| Crystal | System | Method | Remark | Result |
|---|---|---|---|---|
| a-InGaZnO (In:Ga:Zn = 2:3:1) | O atom (bonded to 2 In and 1 Ga; 3.47 Å from the defect) at interstitial H (charge +1; as a hydroxyl; nearest metals Ga at 2.4 Å, In at 2.5 Å, Ga at 2.5 Å, Ga at 2.8 Å and Ga at 3.0 Å) | DFT-r2SCAN | such values missed their lab check; a learned potential made the glass; includes a lasting rearrangement of the glass | ¹⁷O C_Q 2.44 MHz; ηQ 0.48 |
| Si(OH)₂F-OH + HF + H₃PO₄ in water, Si-O bond cleavage | 3 extra explicit H2O, [preassociated etchant] = 1 M, associative mechanism | ωB97M-V/C-PCM//B3LYP-D4 | this method missed its lab check; in ωB97M-V/SMD it lies below a neighboring minimum, so is no barrier from that side | ΔG of TS2 vs. separated reactants (H transfer, 25 °C) 30.8 kJ/mol |